Computed values

YZrIr in P31m
functional: PBEsol
density of states N(E) averaged over approximately EF ± 0.4 eV: 0.924 states/eV per atom

K2LaO6At in Fm-3m, (110) surface plane, d_slab = 6.1 Å
functional: PBEsol
surface energy σ: 0.9 J/m²

Y3PtAl3Ge2 in P-62m
functional: MACE-MPA-0 (machine-learned potential)
B0: 84 GPa

ZrTi2SnSe8 in C2/m
functional: rVV10
density of states N(E) averaged over approximately EF ± 0.4 eV: 0.341 states/eV per atom
polycrystalline shear modulus in the Voigt-Reuss-Hill approximation: 16.37 GPa
Young's modulus E in the Hill approximation: 42.68 GPa
VRH Poisson's ratio: 0.303